{"formula": "InGa₆P₇ (indium gallium phosphide)", "sg": "R3m", "case": "Al_{Ga} (site 1 of 6), 1 in every 18 substituted", "xc": "HSE", "calculated max. energy gap near E_F [eV]": 2.000, "calculated electronic gap between occupied and empty levels [eV]": 2.000}
{"formula": "Ba2Ag2SeTeF2", "sg": "P4mm", "case": "neutral H interstitial, 32-atom cell", "xc": "r²SCAN+D3(BJ)-ATM", "calculated max. energy gap near E_F [eV]": 0.951, "calculated electronic gap between occupied and empty levels [eV]": 0.951}